First-principles data

## Cr2ScTe4 (space group #12), (001)-oriented surface, 18.4 Å thick film
DFT (LDA) results
net moment: 0.97 μB per atom

## RuCaBa2O6 (space group #225)
HSEsol results
remark: not the ground state
net moment: 0.20 μB per atom

## Ag3Ti2 (space group #129), (110)-oriented surface, 9.4 Å thick film
rMS-RPBEl results
net moment: 0.37 μB per atom

## RuGaO4, (001) film, about 8 Å thick ({101} on the underlying tetragonal axes)
v2-sregTM results
net moment: 0.06 μB per atom

## GaMn3 (space group #221)
WC results
net moment: 1.05 μB per atom
observed: GaMn3 (tetragonal D0_22, I4/mmm): saturation moment per atom 0.25 μB (approximate value)

## Co3Ni (space group P63/mmc)
DFT-r2SCAN results
net moment: 1.50 μB per atom

## IrFeB, (100) slab, about 8 Å thick, orientation given in the ordered crystal's axes, with manganese in place of the outermost iron
DFT-r2SCAN results
net moment: 1.07 μB per atom

## NiAsO4 (space group #109)
HISS results
net moment: 0.17 μB per atom